Q: What does r²SCAN give for the Mg–vacancy complex (Mg_Ga–V_P) in GaP (charge 0, atom: Ga with 3 P at 2.38 to 2.41 Å, 2.1 Å from the defect) (remark: the vacancy's electrons may be shared out unevenly)?
A: The ground-state partial charge on gallium from Bader analysis is 0.41 e and the Bader charge difference Δq of Ga (defective minus pristine crystal) is -0.39 e.

Q: What does r²SCAN on r²SCAN+rVV10 geometries give for a surface Ga atom (bonded to 3 N, and to O of the adsorbate; 0.1 Å below the adsorbate-free surface's top heavy atom) beside intact adsorbed H2O2 on bare GaN(10-10) surface (adsorbed at a surface density of 1.01 × 10¹⁴ per cm²) (remark: at best metastable, as a reacted form is lower)?
A: The initial-state Bader charge of Ga (no core hole) is 1.63 e and the Ga Bader charge (core-hole state, incl. hole charge) is 1.95 e.

Task: estimate the r²SCAN result for the Ca–Ga complex (Ca_Ga–Ga_i) in β-Ga2O3 (space group C2/m) (charge +2, on the Ga site with 4 O at 1.84 to 1.87 Å and the Ga site with 6 O at 1.94 to 2.07 Å, atom: Ga with 4 O at 1.77 to 1.89 Å, part of the defect).
Answer: ground-state partial charge on gallium from Bader analysis 1.84 e